Within r2SCAN + spin-orbit coupling, C$_{9}$H$_{3}$F$_{5}$O$_{2}$ in P$\bar{1}$ is found to have a VB spin splitting of 0.00 meV, a linear spin-splitting coefficient for holes of 0.00 eV Å, a magnitude of the conduction-band spin splitting of 0.00 meV and a conduction-band spin-splitting coefficient α of 0.00 eV Å. Within r2SCAN + spin-orbit coupling, ordered Hg$_{0.25}$Cd$_{0.75}$F$_{2}$ in Pm$\bar{3}$m is found to have a VB spin splitting of 0.00 meV, a linear spin-splitting coefficient for holes of 0.00 eV Å, a magnitude of the conduction-band spin splitting of 0.00 meV and a conduction-band spin-splitting coefficient α of 0.00 eV Å. KAgCeF$_{6}$ in P$\bar{3}$ was studied in r2SCAN + spin-orbit coupling, where its VB spin splitting equals 0.00 meV, its linear spin-splitting coefficient for holes equals 0.00 eV Å, its magnitude of the conduction-band spin splitting equals 0.00 meV and its conduction-band spin-splitting coefficient α equals 0.00 eV Å. Within r2SCAN + spin-orbit coupling, Sr$_{2}$WO$_{5}$ in Cmcm is found to have a VB spin splitting of 0.00 meV, a linear spin-splitting coefficient for holes of 0.00 eV Å, a magnitude of the conduction-band spin splitting of 0.00 meV and a conduction-band spin-splitting coefficient α of 0.00 eV Å. RbUTaS6 in P312 was studied in r2SCAN + spin-orbit coupling, where its VB spin splitting equals 130 meV, its magnitude of the conduction-band spin splitting equals 15 meV and its conduction-band spin-splitting coefficient α equals 0.06 eV Å. MgZr(PO$_{4}$)$_{2}$·4H$_{2}$O in P$\bar{1}$ was studied in r2SCAN + spin-orbit coupling, where its VB spin splitting equals 0.00 meV, its linear spin-splitting coefficient for holes equals 0.00 eV Å, its magnitude of the conduction-band spin splitting equals 0.00 meV and its conduction-band spin-splitting coefficient α equals 0.00 eV Å. Within r2SCAN + spin-orbit coupling, K$_{4}$ZnP$_{2}$S$_{8}$ in P$\bar{1}$ is found to have a VB spin splitting of 0.00 meV, a linear spin-splitting coefficient for holes of 0.00 eV Å, a magnitude of the conduction-band spin splitting of 0.00 meV and a conduction-band spin-splitting coefficient α of 0.00 eV Å. Within r2SCAN + spin-orbit coupling, SrCdBiF in P4/nmm is found to have a VB spin splitting of 0.00 meV, a linear spin-splitting coefficient for holes of 0.00 eV Å, a magnitude of the conduction-band spin splitting of 0.00 meV and a conduction-band spin-splitting coefficient α of 0.00 eV Å. Within r2SCAN + spin-orbit coupling, Cs$_{2}$Al(NO$_{3}$)$_{5}$ in P3$_{1}$21 is found to have a VB spin splitting of 1 meV and a magnitude of the conduction-band spin splitting of 0.00 meV. Within r2SCAN + spin-orbit coupling, C$_{14}$H$_{11}$ClN$_{2}$OS in P$\bar{1}$ is found to have a VB spin splitting of 0.00 meV, a linear spin-splitting coefficient for holes of 0.00 eV Å, a magnitude of the conduction-band spin splitting of 0.00 meV and a conduction-band spin-splitting coefficient α of 0.00 eV Å. Within r2SCAN + spin-orbit coupling, Tl$_{2}$GeCl$_{4}$F$_{2}$ in C2/m is found to have a VB spin splitting of 0.00 meV, a linear spin-splitting coefficient for holes of 0.00 eV Å, a magnitude of the conduction-band spin splitting of 0.00 meV and a conduction-band spin-splitting coefficient α of 0.00 eV Å. Within r2SCAN + spin-orbit coupling, Fr$_{2}$RbSbBr$_{6}$ in Fm$\bar{3}$m is found to have a VB spin splitting of 0.00 meV, a linear spin-splitting coefficient for holes of 0.00 eV Å, a magnitude of the conduction-band spin splitting of 0.00 meV and a conduction-band spin-splitting coefficient α of 0.00 eV Å.